Computed values

Calculations on a neutral germanium vacancy defect (Vac$_{\mathrm{Ge}}$) (next to 5 Ge, 1 Hf, 1 Ti and 3 W) in hafnium titanium tungsten germanide HfTiWGe$_6$ in P2 (relative to the pure elements, supercell of 36 atoms) with r²SCAN yield a formation energy of 1.2 eV.
With r2SCAN+SOC, we obtain for the intermetallic PdCu$_3$ (1 0 0) surface in I4/mmm (film 9.2 angstroms in thickness) an E$_{vac}$ − E$_F$ of 4.7 eV.